Calculated properties

According to r2SCAN, Ti2V [Cmmm, no. 65] has a shear modulus of 39.0 GPa, a modulus of elasticity in tension of 104 GPa, a Poisson coefficient of 0.34, a ρ of 4.90 g/cm^3, a hydrostatic bulk modulus of 106 GPa and a universal anisotropy index A^U of 0.44.